First-principles data

According to HSE06 hybrid DFT, CoNiAgIr [Pmm2] (+1% uniaxial strain along [010]) has a magnetization M of 1.1 μB per atom. At the r2SCAN meta-GGA level, PbGaIO6 [P312] (+0.5% biaxial strain parallel to (0001)) shows an a-axis lattice constant of 5.179 angstrom, a lattice parameter c of 5.409 angstrom, a density ρ of 6.605 g/cm³, a mean nearest-neighbor separation of 1.978 angstrom, a minimum first-shell coordination distance d_min of Ga of 1.991 angstrom and a longest center-to-vertex distance in the Ga coordination polyhedron of 1.991 angstrom. At the DFT-LDA level, GaNi2Ag [P4/mmm] (in the unit cell of PdNi2Ga) shows a DOS within ~0.2 eV of EF of 0.357 states/eV per atom, a mean magnitude of the group velocity on the Fermi surface of 3.087 10⁵ m/s and a largest atomic spin magnetic moment of 0.000 Bohr magnetons. At the DFT (PBEsol) level, CuSbTe [C2/c] shows an E_form of 0.0 eV per atom.